Relaxed structures from a DFT study of CH3N(CH3)CHC(CH2)O adsorbed on Ni/Si-terminated NiSi(010) (axes b < a < c)

They can include metastable forms and reference structures, such as a clean host or a free molecule. Learned potentials proposed many of the starting structures, and made any amorphous part.

A slab (C5H9NNi40OSi40), relaxed in rev-vdW-DF2 with the first 32 atoms held:
96
Lattice="11.2008 0 0 -5.6004 10.3126 0 0 0 25" pbc="T T F"
Ni 1.742 0.04 6
Ni 7.342 0.04 6
Si -0.473 0.931 6
Si 5.128 0.931 6
Ni 1.058 2.618 6
Ni 6.659 2.618 6
Si 3.273 3.509 6
Si 8.873 3.509 6
Ni 1.742 5.196 6
Ni 7.343 5.196 6
Si -0.473 6.087 6
Si 5.128 6.087 6
Ni 1.058 7.774 6
Ni 6.659 7.774 6
Si -2.328 8.666 6
Si 3.273 8.666 6
Si 2.328 1.647 7.682
Si 7.928 1.647 7.682
Ni -1.058 2.538 7.682
Ni 4.542 2.538 7.682
Si 0.473 4.225 7.682
Si 6.073 4.225 7.682
Ni -1.742 5.117 7.682
Ni 3.858 5.117 7.682
Si -3.273 6.803 7.682
Si 2.328 6.803 7.682
Ni -1.058 7.695 7.682
Ni 4.542 7.695 7.682
Si 0.473 9.382 7.682
Si 6.073 9.382 7.682
Ni -1.742 10.273 7.682
Ni 3.858 10.273 7.682
Si -0.442 0.906 9.329
Si 8.796 3.5 9.289
Si -0.399 6.112 9.271
Ni 1.088 7.8 9.343
Ni 6.623 7.785 9.345
Si -2.342 8.72 9.327
Ni 1.746 0.059 9.369
Ni 7.339 0.052 9.395
Si 5.096 0.939 9.387
Ni 1.086 2.619 9.387
Ni 6.618 2.623 9.356
Si 3.303 3.507 9.378
Ni 1.791 5.2 9.36
Ni 7.3 5.21 9.371
Si 5.094 6.084 9.383
Si 3.296 8.647 9.384
Ni -1.726 5.146 10.807
Ni -1.086 2.525 10.877
Si 0.377 4.266 10.939
Si -3.225 6.863 10.943
Ni -1.069 7.719 10.909
Si 7.959 1.715 11.039
Si 6.029 9.332 11.032
Si 0.454 9.367 11.017
Ni 3.872 10.257 10.997
Si 2.31 1.61 11.108
Ni 4.495 2.537 11.117
Si 6.085 4.183 11.089
Ni 3.896 5.099 11.149
Si 2.335 6.776 11.061
Ni 4.514 7.627 11.152
Ni -1.701 10.291 11.152
Ni 7.406 0.073 12.449
Ni 7.563 5.249 12.424
Ni 0.866 2.682 12.47
Ni 1.493 5.292 12.541
Ni 0.979 7.782 12.542
Ni 6.715 7.766 12.549
Si -0.428 0.852 12.65
Si 9.018 3.53 12.641
Si 2.948 3.582 12.594
Ni -3.894 10.305 12.566
Si 5.352 0.971 12.679
Ni 6.791 2.739 12.72
Si -0.67 6.106 12.669
Si -2.356 8.565 12.689
Si 3.145 8.613 12.701
Si 5.379 5.947 12.776
O 3.596 3.396 14.165
C 4.846 3.713 14.516
C 5.124 5.158 14.591
N 5.216 1.247 14.711
C 5.73 2.655 14.707
H 3.074 1.371 14.83
H 7.228 0.585 14.931
H 6.057 5.388 15.121
H 4.272 5.666 15.072
H 0.384 9.653 15.24
H 6.641 2.803 15.291
C 6.243 0.397 15.382
C 3.917 0.988 15.408
H -1.784 10.212 15.512
H 3.935 1.462 16.402
H 6.263 0.647 16.455

A slab (C5H9NNi40OSi40), relaxed in rev-vdW-DF2 with the first 32 atoms held:
96
Lattice="11.2008 0 0 -5.6004 10.3126 0 0 0 25" pbc="T T F"
Ni 1.742 0.04 6
Ni 7.342 0.04 6
Si -0.473 0.931 6
Si 5.128 0.931 6
Ni 1.058 2.618 6
Ni 6.659 2.618 6
Si 3.273 3.509 6
Si 8.873 3.509 6
Ni 1.742 5.196 6
Ni 7.343 5.196 6
Si -0.473 6.087 6
Si 5.128 6.087 6
Ni 1.058 7.774 6
Ni 6.659 7.774 6
Si -2.328 8.666 6
Si 3.273 8.666 6
Si 2.328 1.647 7.682
Si 7.928 1.647 7.682
Ni -1.058 2.538 7.682
Ni 4.542 2.538 7.682
Si 0.473 4.225 7.682
Si 6.073 4.225 7.682
Ni -1.742 5.117 7.682
Ni 3.858 5.117 7.682
Si -3.273 6.803 7.682
Si 2.328 6.803 7.682
Ni -1.058 7.695 7.682
Ni 4.542 7.695 7.682
Si 0.473 9.382 7.682
Si 6.073 9.382 7.682
Ni -1.742 10.273 7.682
Ni 3.858 10.273 7.682
Si -0.425 0.948 9.295
Ni 1.073 2.639 9.335
Si 8.847 3.534 9.322
Si 5.151 6.077 9.342
Ni 1.037 7.781 9.335
Si 3.223 8.66 9.318
Ni 1.774 0.048 9.358
Ni 7.311 0.047 9.389
Si 5.105 0.931 9.376
Ni 6.624 2.628 9.353
Si 3.29 3.513 9.376
Ni 1.741 5.213 9.399
Ni 7.342 5.21 9.363
Si -0.476 6.087 9.354
Ni 6.687 7.78 9.391
Si -2.313 8.669 9.362
Ni -1.083 2.54 10.945
Ni 4.544 7.694 10.943
Ni 3.867 10.301 10.891
Si 2.33 1.64 11.038
Si 7.959 1.696 10.976
Si 0.432 4.198 11.005
Si 6.041 4.197 11.039
Ni 3.868 5.133 11.035
Ni -1.062 7.679 11.048
Si 6.009 9.412 10.971
Ni 4.501 2.518 11.121
Ni -1.727 5.109 11.058
Si -3.232 6.794 11.085
Si 2.35 6.871 11.054
Si 0.474 9.308 11.084
Ni -1.721 10.273 11.097
Ni 1.627 0.088 12.517
Ni 7.443 0.09 12.453
Ni 0.995 2.635 12.54
Ni 1.697 5.253 12.47
Ni 6.636 7.86 12.505
Ni 6.676 2.614 12.564
Si 3.11 3.537 12.645
Ni 7.328 5.188 12.553
Si 5.234 6.091 12.629
Si 3.323 8.708 12.613
Si 5.286 0.825 12.685
Si 10.683 0.912 12.661
Si 8.805 3.448 12.668
Si -0.419 6.111 12.658
Si -2.416 8.73 12.69
Ni 1.153 7.828 12.766
O -1.007 6.558 14.216
H 2.611 0.577 14.381
C -0.313 7.774 14.399
C -1.335 8.885 14.361
N 4.675 0.034 14.509
C 0.995 7.674 14.861
H 6.745 0.015 15.012
C 3.486 0.764 15.032
H 3.692 1.842 15.037
H 1.346 6.674 15.12
H -2.029 8.669 15.199
H 1.54 8.499 15.303
C 5.789 0.298 15.469
H 5.821 1.38 15.657
H 3.255 0.411 16.05
H 0.013 10.067 16.409

A slab (C5H9NNi40OSi40), relaxed in rev-vdW-DF2 with the first 32 atoms held:
96
Lattice="11.2008 0 0 -5.6004 10.3126 0 0 0 25" pbc="T T F"
Ni 1.742 0.04 6
Ni 7.342 0.04 6
Si -0.473 0.931 6
Si 5.128 0.931 6
Ni 1.058 2.618 6
Ni 6.659 2.618 6
Si 3.273 3.509 6
Si 8.873 3.509 6
Ni 1.742 5.196 6
Ni 7.343 5.196 6
Si -0.473 6.087 6
Si 5.128 6.087 6
Ni 1.058 7.774 6
Ni 6.659 7.774 6
Si -2.328 8.666 6
Si 3.273 8.666 6
Si 2.328 1.647 7.682
Si 7.928 1.647 7.682
Ni -1.058 2.538 7.682
Ni 4.542 2.538 7.682
Si 0.473 4.225 7.682
Si 6.073 4.225 7.682
Ni -1.742 5.117 7.682
Ni 3.858 5.117 7.682
Si -3.273 6.803 7.682
Si 2.328 6.803 7.682
Ni -1.058 7.695 7.682
Ni 4.542 7.695 7.682
Si 0.473 9.382 7.682
Si 6.073 9.382 7.682
Ni -1.742 10.273 7.682
Ni 3.858 10.273 7.682
Ni 7.369 0.036 9.332
Si 5.162 0.92 9.317
Si -0.459 0.956 9.339
Si 3.25 3.519 9.33
Si -0.441 6.077 9.339
Si -2.361 8.68 9.307
Ni 1.734 0.064 9.351
Ni 1.061 2.645 9.374
Ni 6.663 2.632 9.36
Si 8.87 3.52 9.36
Ni 1.746 5.206 9.364
Ni 7.325 5.206 9.405
Si 5.116 6.103 9.362
Ni 1.075 7.781 9.361
Ni 6.639 7.787 9.358
Si 3.29 8.646 9.374
Ni 4.531 2.502 10.945
Ni -1.057 7.726 10.939
Si 7.946 1.617 11.014
Ni -1.721 5.137 11.016
Ni 3.85 5.136 11.045
Si -3.232 6.844 11.011
Si 0.468 9.405 11.005
Si 6.066 9.356 11.036
Ni -1.734 10.264 10.968
Ni 3.889 10.282 11.001
Si 2.287 1.618 11.087
Ni -1.058 2.542 11.057
Si 0.479 4.211 11.098
Si 5.989 4.237 11.056
Si 2.315 6.787 11.087
Ni 4.51 7.688 11.118
Ni 6.626 2.621 12.506
Si 3.236 3.46 12.492
Ni 7.306 5.277 12.495
Ni 1.765 0.009 12.581
Ni 7.325 0.085 12.576
Si -0.345 0.89 12.64
Si 5.181 0.876 12.628
Si 8.694 3.514 12.556
Si -0.41 6.174 12.584
Ni 6.708 7.807 12.571
Ni 1.053 7.869 12.573
Ni 1.719 5.223 12.702
Si -2.331 8.616 12.69
Si 3.202 8.719 12.678
Ni 1.084 2.67 12.75
Si 5.148 6.124 12.799
O 3.853 3.553 14.086
C 3.253 4.742 14.471
C 4.216 5.87 14.526
H -0.707 4.487 14.662
C 1.899 4.722 14.798
H 3.74 6.814 14.828
N 1.141 3.473 14.871
H -0.814 2.825 15.315
C -0.232 3.755 15.331
H 1.464 5.58 15.319
H 5.012 5.625 15.253
H 2.745 2.19 15.437
H 1.102 1.576 15.779
C 1.745 2.466 15.784
H -0.225 4.165 16.359
H 1.807 2.873 16.811

A slab (C5H9NNi40OSi40), relaxed in rev-vdW-DF2 with the first 32 atoms held:
96
Lattice="11.2008 0 0 -5.6004 10.3126 0 0 0 25" pbc="T T F"
Ni 1.742 0.04 6
Ni 7.342 0.04 6
Si -0.473 0.931 6
Si 5.128 0.931 6
Ni 1.058 2.618 6
Ni 6.659 2.618 6
Si 3.273 3.509 6
Si 8.873 3.509 6
Ni 1.742 5.196 6
Ni 7.343 5.196 6
Si -0.473 6.087 6
Si 5.128 6.087 6
Ni 1.058 7.774 6
Ni 6.659 7.774 6
Si -2.328 8.666 6
Si 3.273 8.666 6
Si 2.328 1.647 7.682
Si 7.928 1.647 7.682
Ni -1.058 2.538 7.682
Ni 4.542 2.538 7.682
Si 0.473 4.225 7.682
Si 6.073 4.225 7.682
Ni -1.742 5.117 7.682
Ni 3.858 5.117 7.682
Si -3.273 6.803 7.682
Si 2.328 6.803 7.682
Ni -1.058 7.695 7.682
Ni 4.542 7.695 7.682
Si 0.473 9.382 7.682
Si 6.073 9.382 7.682
Ni -1.742 10.273 7.682
Ni 3.858 10.273 7.682
Si 5.176 0.95 9.296
Ni 6.683 2.633 9.339
Si 3.246 3.523 9.315
Ni 1.744 5.213 9.345
Si -0.454 6.087 9.338
Si 5.146 6.11 9.338
Si -2.379 8.656 9.321
Ni 1.703 0.038 9.409
Ni 7.369 0.048 9.365
Si -0.489 0.912 9.382
Ni 1.027 2.622 9.351
Si 8.89 3.506 9.371
Ni 7.356 5.213 9.367
Ni 1.075 7.787 9.384
Ni 6.644 7.794 9.36
Si 3.287 8.678 9.364
Ni -1.743 10.303 10.885
Si 2.364 1.701 10.979
Ni 4.527 2.548 10.951
Si 0.445 4.221 11.02
Si 6.079 4.183 10.996
Ni -1.734 5.129 11.011
Ni 3.88 5.119 10.981
Ni -1.085 7.689 10.958
Si 0.394 9.407 10.978
Si 7.962 1.627 11.05
Ni -1.067 2.516 11.095
Si 2.346 6.787 11.063
Si -3.276 6.854 11.091
Ni 4.512 7.703 11.066
Ni 3.906 10.248 11.127
Si 6.097 9.296 11.164
Ni 1.837 0.135 12.495
Ni 7.21 0.089 12.518
Ni 6.627 2.621 12.55
Ni 1.129 2.683 12.546
Ni 7.371 5.185 12.518
Si 5.312 6.067 12.484
Ni 0.995 7.829 12.492
Ni 1.744 5.199 12.555
Si -0.39 6.053 12.646
Si -2.269 8.745 12.62
Si 5.071 0.918 12.667
Si -0.354 0.978 12.746
Si 3.266 3.486 12.68
Si 8.788 3.469 12.683
Si 3.102 8.707 12.706
Ni 6.813 7.789 12.876
O 3.85 8.585 14.238
C 10.182 0.571 14.535
H 9.121 0.845 14.637
C 4.81 9.429 14.713
H 4.611 6.673 15.129
N 6.512 7.633 15.071
C 6.023 8.973 15.131
H -0.412 1.165 15.233
H -2.696 8.27 15.416
H 6.023 5.62 15.456
H -2.96 6.51 15.51
H -4.451 9.712 15.472
C 5.587 6.614 15.621
C -3.387 7.491 15.759
H 5.452 6.788 16.703
H -3.522 7.569 16.854

A slab (C5H9NNi40OSi40), relaxed in rev-vdW-DF2 with the first 32 atoms held:
96
Lattice="11.2008 0 0 -5.6004 10.3126 0 0 0 25" pbc="T T F"
Ni 1.742 0.04 6
Ni 7.342 0.04 6
Si -0.473 0.931 6
Si 5.128 0.931 6
Ni 1.058 2.618 6
Ni 6.659 2.618 6
Si 3.273 3.509 6
Si 8.873 3.509 6
Ni 1.742 5.196 6
Ni 7.343 5.196 6
Si -0.473 6.087 6
Si 5.128 6.087 6
Ni 1.058 7.774 6
Ni 6.659 7.774 6
Si -2.328 8.666 6
Si 3.273 8.666 6
Si 2.328 1.647 7.682
Si 7.928 1.647 7.682
Ni -1.058 2.538 7.682
Ni 4.542 2.538 7.682
Si 0.473 4.225 7.682
Si 6.073 4.225 7.682
Ni -1.742 5.117 7.682
Ni 3.858 5.117 7.682
Si -3.273 6.803 7.682
Si 2.328 6.803 7.682
Ni -1.058 7.695 7.682
Ni 4.542 7.695 7.682
Si 0.473 9.382 7.682
Si 6.073 9.382 7.682
Ni -1.742 10.273 7.682
Ni 3.858 10.273 7.682
Si -0.474 0.948 9.339
Ni 1.043 2.632 9.344
Si 3.229 3.536 9.312
Si 5.178 6.084 9.315
Ni 1.042 7.793 9.35
Si 3.231 8.691 9.314
Ni 1.757 0.044 9.354
Ni 7.332 0.057 9.36
Si 5.144 0.903 9.353
Ni 6.66 2.619 9.361
Si 8.863 3.503 9.354
Ni 1.717 5.221 9.401
Ni 7.37 5.205 9.351
Si -0.482 6.098 9.36
Ni 6.696 7.789 9.389
Si -2.306 8.66 9.368
Ni 4.533 2.568 10.917
Ni 4.555 7.715 10.893
Si 2.358 1.64 11.005
Ni -1.113 2.519 11.042
Si 0.423 4.185 11.049
Si 6.051 4.249 11.002
Ni 3.887 5.144 10.975
Si 2.361 6.859 11.027
Si 6.034 9.426 10.998
Ni 3.845 10.299 11.011
Si 7.872 1.593 11.101
Ni -1.729 5.101 11.053
Si -3.225 6.789 11.076
Ni -1.054 7.673 11.089
Si 0.501 9.346 11.107
Ni -1.718 10.253 11.057
Ni 1.793 5.211 12.447
Ni 1.712 0.089 12.533
Ni 1.086 2.623 12.549
Ni 6.645 7.853 12.504
Si 5.15 1.018 12.572
Ni 6.604 2.692 12.573
Si 3.227 3.472 12.618
Si 8.729 3.496 12.648
Ni 7.28 5.237 12.57
Si 5.169 6.128 12.63
Si 3.328 8.658 12.601
Si -0.418 0.909 12.694
Si -0.333 6.059 12.681
Ni 1.183 7.818 12.703
Si -2.396 8.704 12.717
Ni 7.274 0.059 12.767
O -1.507 8.697 14.199
C -0.842 6.402 14.507
C -0.491 7.862 14.509
H -1.901 6.255 14.755
C 0.794 8.314 14.81
N 1.226 9.687 14.993
H 4.899 0.259 15.183
H -0.207 5.806 15.178
H 3.246 9.082 15.225
H 1.454 7.572 15.27
C 5.854 0.221 15.717
H 8.487 0.439 15.734
C 2.506 9.722 15.728
H 6.264 1.238 15.784
H 0.08 10.132 16.733
H 2.371 9.371 16.769
